- InScCu2O2Te2 in P4mm, at 10 GPa: DFT (PBEsol) cell volume per atom 15.5 A^3/atom
- Li6S2Se in I4/mmm: PET-OMAD-S+D3(BJ) (machine-learned potential) isotropic shear modulus μ (Hill approximation) 33.63 GPa, Young's modulus (Voigt–Reuss–Hill average) 80.27 GPa, single-crystal elastic constant C11 89.49 GPa, single-crystal elastic constant C12 18.43 GPa, single-crystal elastic constant C13 23.05 GPa, single-crystal elastic constant C33 84.89 GPa